Within DD-PBE0 on HSE06 geometries, the complex formed by a substitutional arsenic impurity and a substitutional zinc impurity in Si (charge 0, spin 1/2, about Cs symmetry, nucleus: Zn with 3 Si at 2.34 to 2.42 Å and 1 As at 2.45 Å, part of the defect, 2.41 Å from the atom with the most spin) (remark: the isotropic part lacks core polarization) is found to have a ⁶⁷Zn Fermi contact parameter a of -13.7 MHz and a ⁶⁷Zn dipolar hyperfine coupling T (A∥ = a_iso + 2T) of 9.04 MHz.

Within PBEsol on HSE06 geometries, Al on Zn's site next to interstitial O in InGaZnO4 (space group P2/m) (Ga and Zn ordered in rows, charge 0, spin 1/2, about C1 symmetry, nucleus: Zn with 5 O at 2.00 to 2.22 Å, 2.38 Å from the atom with the most spin) (remark: this charge is never the stable one; the isotropic part lacks core polarization) is found to have a ⁶⁷Zn Fermi contact parameter a of -4.25 MHz and a ⁶⁷Zn dipolar hyperfine coupling T (A∥ = a_iso + 2T) of 2.28 MHz.

Within PBEsol on HSE06 geometries, the complex formed by a substitutional nitrogen impurity at the oxygen site and a substitutional nitrogen impurity at the oxygen site in ZnO (charge -1, spin 1/2, about Cs symmetry, nucleus: Zn with 1 N at 1.94 Å and 3 O at 1.99 to 2.02 Å, 1.94 Å from the atom with the most spin, mean of 2 alike) (remark: the isotropic part lacks core polarization) is found to have a ⁶⁷Zn Fermi contact parameter a of 4.78 MHz and a ⁶⁷Zn dipolar hyperfine coupling T (A∥ = a_iso + 2T) of 3.28 MHz.